Calculated properties

* Co1 Mn1 (space group Pmma), at a pressure of 2 GPa: r2SCAN N(E) within ~0.2 eV of E_F 0.819 states/eV per atom, average band velocity magnitude at E_F 3.158 10⁵ m/s
* Mo1 Re2 S4 Se2 (space group P-6m2): LDA (VWN) N(E) within ~0.2 eV of E_F 0.644 states/eV per atom, largest atomic spin magnetic moment 0.000 μ_B
* Al1 Pt2 Sc3 (space group Immm): HSE06 N(E) within ~0.2 eV of E_F 0.474 states/eV per atom, G_Hill 41.63 GPa, Young's modulus E in the Hill approximation 111.4 GPa, ν_VRH 0.339, polycrystalline longitudinal sound velocity 4.596 km/s, isotropic aggregate V_S 2.271 km/s
* F6 Hg1 Na3 (space group R3), at a pressure of 16 GPa: r2SCAN+D3(BJ)-ATM (remark: doubtful: the average over energy may be far from the value at the Fermi level itself, and can even change the other way) N(E) within ~0.2 eV of E_F 0.898 states/eV per atom
* In1 Pt1 Zn2 (space group I-4m2), at the lattice parameters of PtAu2In: r2SCAN N(E) within ~0.2 eV of E_F 0.286 states/eV per atom, average band velocity magnitude at E_F 8.551 10⁵ m/s, unscreened plasma energy averaged over polarisation directions 6.071 eV, ħω_p,ab 6.704 eV, free-carrier plasma energy in the c direction 4.548 eV, orientation-averaged ρλ product 15.55 10⁻¹⁶ Ω m²
* VWIr2 (space group Cmmm): rMS-RPBEl N(E) within ~0.2 eV of E_F 0.758 states/eV per atom, average band velocity magnitude at E_F 4.901 10⁵ m/s
* TaNb3W2C3 (space group P3m1): rVV10 N(E) within ~0.2 eV of E_F 0.387 states/eV per atom
* MAX-phase Ta2GaC, uniaxial [1-100] strain of +2.4%, laterally clamped: PBEsol N(E) within ~0.2 eV of E_F 0.403 states/eV per atom, ΔE vs. the undeformed cell 8.310 meV/atom, uniaxial stress (+ tensile, − compressive) 7.824 GPa
* Al2 W1 Zn1 (space group I-4m2), under biaxial strain of -2% in the (001) plane: r2SCAN+rVV10 N(E) within ~0.2 eV of E_F 0.122 states/eV per atom, ΔE vs. the undeformed cell 14.70 meV/atom, mean biaxial stress (tension positive) -8.524 GPa
* Al1 Cu1 O6 Sn2 (space group R3): vdW-DF-cx (remark: doubtful: the average over energy may be far from the value at the Fermi level itself, and can even change the other way) N(E) within ~0.2 eV of E_F 0.690 states/eV per atom
* Ca1 La1 Zn4 (space group F-43m): N12 N(E) within ~0.2 eV of E_F 0.548 states/eV per atom
* Al1 Cu4 Zn3 (space group I4/mmm): WC N(E) within ~0.2 eV of E_F 0.213 states/eV per atom
* Fe3 Zn1 (space group P4/mmm): HSE06 N(E) within ~0.2 eV of E_F 0.396 states/eV per atom, spin polarisation near the Fermi level -45.98 %, largest atomic spin magnetic moment 3.163 μ_B
* B2 Ru2 Tb1 (space group I4/mmm), at the lattice parameters of TbFe2B2: PBEsol N(E) within ~0.2 eV of E_F 1.799 states/eV per atom, spin polarisation near the Fermi level -58.80 %, largest atomic spin magnetic moment 6.003 μ_B
* Ca1 Sc1 Se2 (space group R-3m), at the lattice parameters of CaYSe2: HSE06 N(E) within ~0.2 eV of E_F 0.444 states/eV per atom, average band velocity magnitude at E_F 5.045 10⁵ m/s
* 1T-titanium disulfide (space group P-3m1), applied [11-20]–[1-100] shear of +2.25%: rVV10 N(E) within ~0.2 eV of E_F 0.150 states/eV per atom, ΔE vs. the undeformed cell 1.620 meV/atom, stress in shear 1.193 GPa
* Ge3 La1 Mg4 (space group P4/mmm), at the lattice parameters of SrMg4Ge3: LDA N(E) within ~0.2 eV of E_F 0.325 states/eV per atom
* La1 Sc1 (space group P4/nmm): mBEEF N(E) within ~0.2 eV of E_F 1.607 states/eV per atom
* C2 In1 Mg1 Ti4 (space group P-6m2): r2SCAN N(E) within ~0.2 eV of E_F 0.529 states/eV per atom
* Al2 Ti3 W1 (space group P4/mmm): HISS N(E) within ~0.2 eV of E_F 0.325 states/eV per atom
* PtS (platinum(II) sulfide) (space group R3m): PBEsol N(E) within ~0.2 eV of E_F 0.380 states/eV per atom
* Co1 Cu1 Ni1 Sn2 (space group P3m1): optB86b-vdW N(E) within ~0.2 eV of E_F 0.585 states/eV per atom
* La1 Lu1 Sb1 Te1 (space group R3m): optB86b-vdW N(E) within ~0.2 eV of E_F 0.425 states/eV per atom, average band velocity magnitude at E_F 6.082 10⁵ m/s
* Fe1 Ga1 Rh1 Zr1 (space group F-43m): PBEsol N(E) within ~0.2 eV of E_F 0.158 states/eV per atom, average band velocity magnitude at E_F 2.880 10⁵ m/s, G_Hill 90.59 GPa, Young's modulus E in the Hill approximation 235.8 GPa, elastic modulus C11 312.6 GPa, elastic modulus C12 141.0 GPa